- V3WZr2 (R-3m, No. 166), neutral vanadium antisite on the W site, simulation box of 24 atoms: r²SCAN mean outward shift of the defect site's first shell of neighbours -0.033 Å, largest shift of a host atom 0.035 Å
- Ge2PdYZn (I-4m2, No. 119), Si on the Ge site (Si_Ge), 1 in every 10 substituted: r²SCAN substitution energy -0.24 eV
- As3Ga3Ti10 (P-62m, No. 189), neutral Ga antisite on the Ti site (Ga_Ti) (next to 3 As, 3 Ga and 2 Ti), pure-element reservoirs, 48-atom supercell: PBEsol defect formation energy 1.57 eV
- H4La2Te (R-3m, No. 166), neutral La-site vacancy (V_La), pure-element reservoirs, 49-atom supercell: PBEsol defect formation energy 8.22 eV
- SbScTe3 (Pnma, No. 62): PET-OMat-S (machine-learned potential) shear modulus (Hill average) 11.99 GPa, Young's modulus (Hill average) 30.06 GPa, Poisson's ratio (Hill average) 0.254, longitudinal speed of sound in a polycrystal 2.592 km/s, transverse speed of sound in a polycrystal 1.488 km/s, elastic Debye temperature 152.3 K
- Nb5Sn(100) surface (Cmmm, No. 65), 6.9 Å thick film: MACE-MPA-0 (machine-learned potential) surface energy 1.88 J/m²
- AuRbS2 (Cmcm, No. 63): r²SCAN calculated smallest direct gap 1.580 eV
- C2N2H5Cl (Cmc2_1, No. 36), freestanding sheet, layer count 1: HSE06+D3 cleavage energy 0.19 J/m²
- VSnS4 (P21/c): HISS largest spin moment on one atom 1.771 μB
- Al2GaTe3 (C2/m, No. 12): r2SCAN+D3(BJ) lattice constant a 17.98 Å, lattice constant b 4.084 Å, lattice constant c 10.67 Å
- Zr4ZnGa (P4/mcc): r²SCAN density of states within about 0.4 eV of the Fermi level 1.079 states/eV per atom
- TlGaF6 (R-3): HSE06 calculated widest gap near the Fermi level 4.993 eV, calculated gap between filled and empty levels 4.993 eV